DFT results

Q: What does r²SCAN give for B_N in c-boron nitride (charge state +4) (remark: such values missed their lab check, which had only other elements)?
A: The initial-state B 1s core-level binding energy shift relative to the pristine crystal for an atom 0.7 Å from the defect center is 4.77 eV, the B 1s binding-energy shift from the defect-free crystal in the initial-state approximation (average of 3 atoms 1.7 Å from the defect center) is 3.26 eV, the initial-state B 1s ΔBE referenced to the defect-free host (1 atom, distance to defect center 2.5 Å, algebraic minimum over 2 nonequivalent sites at that distance) is 2.87 eV and the boron 1s initial-state chemical shift in binding energy, referenced to the perfect lattice and averaged over the 3 atoms in the higher-valued of 2 distinct sets lying 2.5 Å from the centre of the defect is 3.17 eV.